Calculated properties

compound, theory, mean atomic volume [Å³/atom]
A15 Mo3Ge, DFT (PBEsol), 14.8